Computed values

DFT-PBEsol run on BaRu2GeAs (I4mm) finished: average volume per atom = 20.2 A^3/atom
DFT-PBEsol run on MgZrIrIn (F-43m), +3% biaxial strain in the (001) plane finished: average volume per atom = 17.9 A^3/atom
DFT-r2SCAN run on Mg2ZnAsClI2 (Pm) finished: maximum zone-centre phonon frequency ω_max of the modelled cell = 311.3 cm-1
DFT-r2SCAN run on M-type lutetium orthotantalate (C2/c) (remark: without LO-TO splitting) finished: maximum zone-center phonon frequency (no LO-TO splitting) = 824 cm-1